{"compound": "Li2Ta2O3F6", "space_group": "P3121", "method": "r2SCAN meta-GGA", "V/N [Å^3/atom]": 14.6}
{"compound": "TaRu₃", "space_group": "P6̄m2", "method": "r2SCAN meta-GGA", "V/N [Å^3/atom]": 14.6}
{"compound": "YS₂ (yttrium disulfide)", "space_group": "Pnma", "method": "r2SCAN meta-GGA", "V/N [Å^3/atom]": 20.2}
{"compound": "ordered NiIn₀.₅Ga₂.₅", "space_group": "Immm", "method": "r2SCAN meta-GGA", "V/N [Å^3/atom]": 15.7}
{"compound": "GdPoAt", "space_group": "Pmmn", "method": "r2SCAN+rVV10", "V/N [Å^3/atom]": 41.3}
{"compound": "ThNb₃O₉", "space_group": "P2₁/m", "method": "r2SCAN meta-GGA", "V/N [Å^3/atom]": 13.1}
{"compound": "CaCdInCl₅", "space_group": "C2/c", "method": "r2SCAN+rVV10", "V/N [Å^3/atom]": 29.4}
{"compound": "Rb₂ZrS₄", "space_group": "Pbca", "method": "r2SCAN+rVV10", "V/N [Å^3/atom]": 27.7}